ωB97M-V/SMD//B3LYP-D4 gives the Ge-Ge bond oxidation of GeH(GeH3)(OH)-GeH3 (germanium cluster model) by peracetic acid with HF in aqueous solution (+3 explicit H2O, [preassociated etchant] = 1 M, stepwise oxidation) (remark: this method missed its lab check; the change with temperature is unreliable; B3LYP-D4 and ωB97M-V disagree, so the saddle may be misplaced; probably too high, as this functional overestimates saddles with a long O-O bond; ωB97M-V's barriers for Ge and SiGe are far above those from measured etch rates) a maximum Gibbs energy rise from the reactants or any minimum to a later transition state at 80 °C of 119.6 kJ mol⁻¹ and a common logarithm of the transition-state theory (TST) rate per bond per second with 1 molar pre-associated etchant at 80 °C of -4.8.